According to DD-PBE0 on HSE06 geometries, interstitial Mn in zinc-blende SiGe (an ordered alloy, charge +2, spin 5/2, about Td symmetry, nucleus: Ge with 4 Si at 2.40 to 2.47 Å and 1 Mn at 2.83 Å, 2.83 Å from the atom with the most spin, mean of 6 alike) (remark: the isotropic part lacks core polarization) has an a<sub>iso</sub>(⁷³Ge) of -1.81 MHz and a ⁷³Ge dipolar hyperfine constant T (A∥ = a<sub>iso</sub> + 2T) of -0.58 MHz.
According to r2SCAN on HSE06 geometries, a defect pair of N at a substitutional site and Si at a substitutional site in α-Ge (at the measured lattice, charge 0, spin 1/2, about Cs symmetry, nucleus: Ge with 4 Ge at 2.45 Å, 4.0 Å from the atom with the most spin) (remark: the isotropic part lacks core polarization) has an a<sub>iso</sub>(⁷³Ge) of -16.1 MHz and a ⁷³Ge dipolar hyperfine constant T (A∥ = a<sub>iso</sub> + 2T) of -2.13 MHz.
At the PBEsol on HSE06 geometries level, a substitutional Co impurity at the Ge site in argutite (GeO<sub>2</sub>) (charge 0, spin 1/2, about D2h symmetry, nucleus: Ge with 6 O at 1.87 to 1.92 Å, 3.42 Å from the atom with the most spin, mean of 4 alike) (remark: the isotropic part lacks core polarization) shows an a<sub>iso</sub>(⁷³Ge) of 0.69 MHz and a ⁷³Ge dipolar hyperfine constant T (A∥ = a<sub>iso</sub> + 2T) of -0.04 MHz.
According to r2SCAN on HSE06 geometries, a defect pair of a substitutional Ge impurity at the La site and a substitutional Si impurity at the La site in hexagonal La<sub>2</sub>O<sub>3</sub> in P-3m1 (charge +1, spin 1/2, about C1 symmetry, nucleus: Ge with 3 O at 1.80 to 1.87 Å, part of the defect and with the most spin) (remark: this charge is never the stable one; the isotropic part lacks core polarization) has an a<sub>iso</sub>(⁷³Ge) of -599 MHz and a ⁷³Ge dipolar hyperfine constant T (A∥ = a<sub>iso</sub> + 2T) of -18.7 MHz.
According to HSE06, Ge on Al's site next to Ti on Al's site in wurtzite AlN in P63mc (charge -1, spin 1/2, about Cs symmetry, nucleus: Ge with 3 N at 1.96 to 1.98 Å and 1 Ti at 2.62 Å, part of the defect, 2.62 Å from the atom with the most spin) (remark: the isotropic part lacks core polarization) has an a<sub>iso</sub>(⁷³Ge) of 50.1 MHz and a ⁷³Ge dipolar hyperfine constant T (A∥ = a<sub>iso</sub> + 2T) of 1.13 MHz.
At the PBEsol on HSE06 geometries level, a defect pair of a substitutional Ge impurity at the Al site and a substitutional Mg impurity at the Al site in alpha-Al<sub>2</sub>O<sub>3</sub> (charge +1, spin 1/2, about C1 symmetry, nucleus: Ge with 6 O at 1.86 to 1.95 Å, part of the defect, 4.0 Å from the atom with the most spin) (remark: HSE06, which gave the structure, may spread the hole too far; the isotropic part lacks core polarization) shows an a<sub>iso</sub>(⁷³Ge) of 0.06 MHz and a ⁷³Ge dipolar hyperfine constant T (A∥ = a<sub>iso</sub> + 2T) of -0.02 MHz.
According to DD-PBE0 on HSE06 geometries, Au on Si's site next to Ge on Si's site in diamond cubic Si in Fd-3m (charge 0, spin 3/2, about C3v symmetry, nucleus: Ge with 3 Si at 2.38 Å and 1 Au at 2.52 Å, part of the defect, 2.52 Å from the atom with the most spin) (remark: the ground state is unsure; the isotropic part lacks core polarization) has an a<sub>iso</sub>(⁷³Ge) of -13.5 MHz and a ⁷³Ge dipolar hyperfine constant T (A∥ = a<sub>iso</sub> + 2T) of -4.62 MHz.